Computed values

At the DFT-r2SCAN level, the iridium interstitial (Ir_i) in MoP (#187) shows a Bader charge of Ir of -1.19 e, a magnetic moment of Ir of 0 μB, a relaxation volume of 23.2 Å³, a shortest Ir-P distance of 2.14 Å and a shortest Ir-Mo distance of 2.63 Å.